Computed values

ZnInGaO$_4$ in R3m, Sn$_\text{In}$, ordered model, q = +1, n$_{def}$ = 1×10²⁰ cm⁻³, T = 300 K, BTE-RTA without phonon-carrier scattering by HSE06 (partly with r2SCAN force constants) + T-matrix and Boltzmann transport (remark: the same calculation in r2SCAN missed its lab check on dopants that give free carriers; the defect's scattering is probably a little low; the real, disordered material conducts heat much less well) → phonon mean free path ℓ at which the normalised accumulated κ is 50% 150 nm
baddeleyite (ZrO$_2$), B$_\text{Zr}$, 1E20 defects/cm3 of charge -1, B shifted off its lattice site (interstitial-like, adjacent vacancy), no phonon scattering by carriers, single-mode RTA, 300 K by HSE06 (partly with r2SCAN force constants) + T-matrix and Boltzmann transport (remark: the same calculation in r2SCAN missed its lab check on dopants that give free carriers; the defect's scattering is probably a little low; the host's anharmonic force constants fit less well than usual) → phonon mean free path ℓ at which the normalised accumulated κ is 50% 20 nm